According to PBEsol, HfTiCSi in No. 31 has a density of states within about 0.2 eV of the Fermi level of 0.349 states/eV per atom.
At the r²SCAN+SOC level, Al4N2PAs in No. 121 shows an energy of formation of -0.79 eV/atom.
According to vdW-DF2, SbSBr in C2/m (remark: without LO-TO splitting) has a top optical phonon of 283 cm-1.
At the HSE12s+SOC level, MgVSi in P4/nmm (at 4 GPa) shows a density of states within about 0.2 eV of the Fermi level of 0.422 states/eV per atom.